Computed values

Within rev-vdW-DF2, CH$_3$CH$_2$OH* → CH$_3$CHOH* + H* on Ir(111) precovered with 7.8 CO/nm² (1.03 nm² cell) (remark: not checked against measurements; the layer rearranges into a higher form than its reference, and a lower one may exist) is found to have an energy of reaction with all species adsorbed separately of 0.17 eV.

Within optB88-vdW//rev-vdW-DF2, the loss of one Cl atom from adsorbed RuCl₃ to the Al/Ru-terminated RuAl(110) surface, leaving RuCl₂* and Cl* (remark: this method puts whole depositions too far uphill) is found to have an energy of reaction with all species adsorbed separately of -0.47 eV.